First-principles data

crystal	system	method	remark	energy of the transition state with respect to the separated reactants [eV]	activation barrier from the adsorbed state [eV]
amorphous SiO2 with 4.1 OH per nm²	reaction O-[C3H9Si]* + RuCpEt(CO)2 → O-Ru(C5H5)(CO)2* + [C3H9Si]Et (RuCpEt(CO)2 = dicarbonyl(cyclopentadienyl)(ethyl)ruthenium) at a full inhibitor layer of (dimethylamino)trimethylsilane (bound by SiMe3(NMe2) + H* → SiC3H9* + C2H7N; 2.8 per nm²), 1.45 nm² cell	optB88-vdW//r2SCAN+rVV10	not checked against measurements; from a constrained structure, not a true saddle; one patch of a glass that a learned potential made; the slab has a lower form	3.19	4.02